[r2SCAN+rVV10] Gd(OH)3 (gadolinium trihydroxide) (space group R3c): density = 4.55 g/cm³, energy above competing phases = 114 meV/atom, cohesive energy = 4.83 eV/atom [measured: Gd(OH)3 (P63/m): density = 5.56 g/cm³]